When Be$_3$HgS$_4$ in #215 is calculated with WC, the calculated E$_g$ (direct) is 2.255 eV.
When MoAlO$_2$ in #166 (at 12 GPa) is calculated with DFT-PBEsol, the DOS near E$_F$ (about ±0.2 eV) is 0.233 states/eV per atom and the average Fermi velocity is 7.019 10⁵ m/s.
We ran GW (G0W0 from r2SCAN) on Sn$_2$BiNbO$_6$ in #146 (ε_[11$\bar{2}$0] = +1.5%, uniaxial) and found that its calculated E$_g$ (direct) is 3.764 eV.
We ran DFT (r2SCAN) on Ge$_2$SnS$_2$Te in #164 and found that its formation energy per atom is -0.2 eV atom⁻¹.
We ran MACE-MPA-0 (machine-learned potential) on LaCuNiGe$_2$ in #119 and found that its Voigt–Reuss–Hill shear modulus is 44.99 GPa, its E$_{Hill}$ is 116.4 GPa, its C$_{11}$ is 169.4 GPa, its C$_{12}$ is 44.11 GPa, its C$_{13}$ is 73.01 GPa and its C$_{33}$ is 129.4 GPa.
When Hf$_4$Ag$_3$AuCu$_{16}$ in #215 (at 4.5 GPa) is calculated with DFT (r2SCAN), the lattice parameter a is 6.837 angstrom, the density is 11.70 g/cm^3, the nearest-neighbor distance averaged over all atoms is 2.549 angstrom, the min. Cu–1NN distance is 2.409 angstrom, the maximum distance from Cu to its first-shell neighbors is 2.433 angstrom and the relative volume change is -2.572 %.
We ran SevenNet-l3i5 (machine-learned potential) on NaReF$_6$ in #166 and found that its formation energy per atom is -2.3 eV atom⁻¹.
We ran DFT-PBEsol on RbPtO$_6$I in #149 and found that its bulk modulus B$_0$ is 57 GPa.
We ran SevenNet-l3i5 (machine-learned potential) on ordered Cu$_2$CdSn$_{0.5}$Si$_{0.5}$SSe$_3$ in #8 (ε_[001] = +2%, uniaxial) and found that its cell volume per atom is 23 Å³/atom.
We ran DFT (r2SCAN) on K$_2$CdSn in #63 and found that its elastic-constant Debye temperature T$_D$ is 161.9 K.
When Li$_{10}$GeP$_2$S$_{12}$ in #105 is calculated with DFT (r2SCAN), the hole eff. mass (directional harmonic avg.) is 2.675 m_e.
We ran vdW-DF2 on ordered PdTe$_{0.5}$Se$_{1.5}$ in #7 (remark: doubtful: it includes the strain energy of another functional's geometry) and found that its formation energy per atom is 0.0 eV atom⁻¹.
When ordered K$_{0.25}$Li$_{0.75}$HSe in #3 is calculated with hybrid DFT (HSE06), the calculated energy band gap is 3.7 eV.
We ran DFT-PBEsol on CaMgGa4 in P6/mmm (on the lattice of SrMgGa4) and found that its calculated energy band gap is 0.0 eV.
When PbHg$_3$S$_3$Te in #160 (at the lattice parameters of PbCd$_3$S$_3$Te) is calculated with hybrid DFT (HSE06), the calculated energy band gap is 0.5 eV.
When A15 Ta is calculated with mTASK, the DOS near E$_F$ (about ±0.2 eV) is 0.629 states/eV per atom.